Crystal  Space group  Case  Method  Remark  Result  experiment
Cd3BeS4  I-42m  -  r2SCAN, of the electrons alone, at long wavelengths  -  refractive index anisotropy (Δn) 0.021; RI 2.330  -
calcium ferrite-type CaAl2O4  Pnma  (111) surface  DFT-r2SCAN  -  surface energy 1.66 J m⁻²  -
WC-type zirconium monotelluride  -  -  DFT-r2SCAN  -  formation energy per atom -1.04 eV atom⁻¹  -
ZrWO4  I41/amd  -  r2SCAN+U  -  G 143 GPa; Young modulus 366 GPa  -
Pt3Te2  R32  -  r2SCAN, from the Fermi surface  -  directionally averaged Drude plasma energy 3.72 eV  -
ScMn2  Cmcm  -  r2SCAN+DMFT at 600 K with a fixed double counting  -  resistivity change with the assumed scattering rate scaled by 0.1 20 %; paramagnetic-state power factor at 600 K from dynamical mean-field theory 0.1 μW/(cm K²); paramagnetic-state electron thermal conductivity at 600 K from dynamical mean-field theory 11.7 W/mK  -
AgZnGaS3  I-42d  -  DFT-HSE06  -  calculated band-gap energy 2.34 eV  -
PdSnF6  R-3  temperature: 300  DFT-HSE06  without scattering by spins  κ_ph at 300 K along the most thermally conductive direction, from the BTE at the HSE06 level 4.30 W/mK; mean lattice contribution to the thermal conductivity at 300 K with all elements monoisotopic (Boltzmann equation, HSE06) 3.55 W/mK; BTE-calculated a-axis lattice thermal conductivity κ_L at T = 300 K at the HSE06 level 3.16 W/mK; lattice thermal conductivity along the b axis at 300 K from the Boltzmann transport equation with HSE06 3.16 W/mK; c-axis lattice thermal conductivity at 300 K from the Boltzmann transport equation with HSE06 4.30 W/mK  -
CaAc2Ge2  P4/mbm  (110) face  r2SCAN+rVV10  -  WF 2.71 eV  -
CuAl2PSe2  I-4m2  -  DFT-HSE06  -  highest Γ-point phonon frequency without LO–TO splitting (HSE06) 445 cm^-1; integrated molar absorption coefficient of the strongest IR line at the HSE06 level 879 km/mol per formula unit; summed intensity of all IR-active modes per unit volume with the HSE06 hybrid functional 15.20 km/mol per Å³; relative contribution of the most intense peak to the total infrared intensity at the HSE06 level 45 %; position of the strongest IR peak (HSE06) 426 cm^-1  -
Fe6RhGe  P4/mmm  (112) face  DFT-r2SCAN  -  WF 4.68 eV  -
beta-zinc orthophosphate  P2_1/c  -  r2SCAN+rVV10  -  volumetric mass density 4.41 g/cm³; energy relative to competing phases 8 meV per atom; cohesive energy of the solid 4.85 eV atom⁻¹  Zn3(PO4)2 (monoclinic): density = 4 g/cm³ (288 K)